r2SCAN meta-GGA run on zinc-blende BP [F-43m], Cu substituting for B, 12.5% Cu finished: unit-cell parameter a = 4.614 Å, avg. dopant–NN distance (4 neighbors) = 2.120 Å, relative change in volume per atom = 5.520 %
DFT (PBEsol) run on YRuSn3 [I4mm, tetragonal], scandium incorporated on the yttrium sublattice, 1/5 substitution finished: electronic density of states near the Fermi level (within about 0.4 eV) = 0.422 states/eV per atom
r2SCAN meta-GGA run on Ga3AlP2As2 [P-4m2, tetragonal], beryllium incorporated on the aluminum sublattice, 1/4 substitution finished: substitution energy = 1.4 eV
DFT-LDA run on rutile-type IrO2 (remark: doubtful: it includes the strain energy of another functional's geometry) finished: formation enthalpy = -1.2 eV/atom [lab value: formation enthalpy -241.5 kJ/mol (298 K)]